Simulation summary

According to PBEsol, tetragonal gold copper tin antimonide (Au₂Cu₂SnSb) in I4mm (+2% biaxial strain in the (001) plane) (remark: doubtful) has a strain-induced change in total energy of 3.410 meV/atom. According to r2SCAN, tetragonal lithium strontium silver oxide (LiSr₂AgO₄) in P4/mmm (+1.5% uniaxial strain along [001]) has a strain-induced change in total energy of 1.541 meV/atom and a uniaxial stress (+ tensile, − compressive) of 2.363 GPa. At the MACE-MPA-0 (machine-learned potential) level, tetragonal intermetallic Y₂ZnIn in P4/mmm (+2.4% uniaxial strain along [001], other dimensions held) shows a strain-induced change in total energy of 3.299 meV/atom and a uniaxial stress (+ tensile, − compressive) of 1.730 GPa. According to PET-OMAD-S (machine-learned potential), B11 TiCu (+2.4% biaxial strain in the (100) plane, other dimensions held) has a strain-induced change in total energy of 13.54 meV/atom and an average in-plane stress (σ_xx + σ_yy)/2 (tensile > 0) of 6.178 GPa. According to LDA, MgSnO2 in I4mm (+1% biaxial strain in the (100) plane, other dimensions held) has a strain-induced change in total energy of 1.163 meV/atom and an average in-plane stress (σ_xx + σ_yy)/2 (tensile > 0) of 1.336 GPa. At the PET-OMat-S (machine-learned potential) level, orthorhombic In₂TeS in Pmn2₁ (+2% uniaxial strain along [001], other dimensions held) shows a strain-induced change in total energy of 3.059 meV/atom and a uniaxial stress (+ tensile, − compressive) of 1.510 GPa. At the r2SCAN level, wurtzite BeTe (+2.4% biaxial strain in the (0001) plane, other dimensions held) shows a strain-induced change in total energy of 11.86 meV/atom and an average in-plane stress (σ_xx + σ_yy)/2 (tensile > 0) of 3.326 GPa. According to PBEsol, tetragonal intermetallic Hf₃TiPd₂ in P4mm (-2.4% biaxial strain in the (001) plane) (remark: doubtful) has a strain-induced change in total energy of 6.978 meV/atom. According to PBEsol, monoclinic magnesium zinc oxide (Mg₃ZnO₄) in C2/m (-0.75% biaxial strain in the (100) plane) has a strain-induced change in total energy of 1.421 meV/atom and an average in-plane stress (σ_xx + σ_yy)/2 (tensile > 0) of -2.938 GPa. According to PET-OMat-S+D3(BJ) (machine-learned potential), Sc3In3Ga2N8 in P2/m (-1.2% biaxial strain in the (010) plane) has a strain-induced change in total energy of 3.978 meV/atom and an average in-plane stress (σ_xx + σ_yy)/2 (tensile > 0) of -4.653 GPa. According to r2SCAN, orthorhombic Mg₂Zn₂S₃Te in Amm2 (-1.2% uniaxial strain along [010]) has a strain-induced change in total energy of 0.733 meV/atom and a uniaxial stress (+ tensile, − compressive) of -0.845 GPa. According to r2SCAN+D3(BJ), trigonal W₃MoS₅Se₃ in P3m1 (-0.8% uniaxial strain along [11-20]) has a strain-induced change in total energy of 0.842 meV/atom and a uniaxial stress (+ tensile, − compressive) of -1.802 GPa. At the PET-OMAD-S (machine-learned potential) level, tetragonal intermetallic Rh₅Cd in P4/mmm (+2.4% uniaxial strain along [110]) shows a strain-induced change in total energy of 7.120 meV/atom and a uniaxial stress (+ tensile, − compressive) of 6.485 GPa. According to PBEsol, Ga3AlP2As2 in R3m (+3% biaxial strain in the (11-20) plane) has a strain-induced change in total energy of 19.16 meV/atom and an average in-plane stress (σ_xx + σ_yy)/2 (tensile > 0) of 4.604 GPa. At the rVV10 level, tetradymite (Bi₂Te₂S) (+3.6% shear strain between [11-20] and [0001]) shows a strain-induced change in total energy of 2.631 meV/atom and a shearing stress (τ) of 0.694 GPa. According to PET-MAD-S 1.6+D3(BJ) (machine-learned potential), CaFe2O4-type SrIn₂O₄ (-1.2% uniaxial strain along [001]) has a strain-induced change in total energy of 1.088 meV/atom and a uniaxial stress (+ tensile, − compressive) of -2.221 GPa. At the PET-OMAD-S+D3(BJ) (machine-learned potential) level, rhombohedral Te₂Se in R3m (+2.4% biaxial strain in the (0001) plane, other dimensions held) shows a strain-induced change in total energy of 8.424 meV/atom and an average in-plane stress (σ_xx + σ_yy)/2 (tensile > 0) of 2.018 GPa. At the r2SCAN level, rhombohedral ZnIn₄N₄S in R3m (-2% biaxial strain in the (0001) plane) shows a strain-induced change in total energy of 10.73 meV/atom and an average in-plane stress (σ_xx + σ_yy)/2 (tensile > 0) of -5.394 GPa. At the LDA level, cubic magnesium telluride (MgTe) in F-43m (-3.6% uniaxial strain along [001], other dimensions held) shows a strain-induced change in total energy of 6.490 meV/atom and a uniaxial stress (+ tensile, − compressive) of -1.787 GPa. According to LDA, ST12 Ge (+1.5% biaxial strain in the (001) plane) has a strain-induced change in total energy of 4.356 meV/atom and an average in-plane stress (σ_xx + σ_yy)/2 (tensile > 0) of 2.344 GPa. At the GFN1-xTB (tight binding) level, skippenite (Bi₂Se₂Te) in R-3m (-1.5% biaxial strain in the (0001) plane) shows a strain-induced change in total energy of 2.461 meV/atom and an average in-plane stress (σ_xx + σ_yy)/2 (tensile > 0) of -0.980 GPa. According to PBEsol, tetragonal cadmium mercury zinc telluride (CdHg₂ZnTe₄) in P-4m2 (+1% biaxial strain in the (110) plane) has a strain-induced change in total energy of 0.783 meV/atom and an average in-plane stress (σ_xx + σ_yy)/2 (tensile > 0) of 0.405 GPa. At the LDA level, rhombohedral potassium iridium sulfide (KIrS₂) in R3m (+3% uniaxial strain along [0001], other dimensions held) shows a strain-induced change in total energy of 5.615 meV/atom and a uniaxial stress (+ tensile, − compressive) of 3.040 GPa. According to SevenNet-l3i5 (machine-learned potential), GaAlB2N4 in Cm (-2.4% biaxial strain in the (100) plane) has a strain-induced change in total energy of 17.43 meV/atom and an average in-plane stress (σ_xx + σ_yy)/2 (tensile > 0) of -14.30 GPa.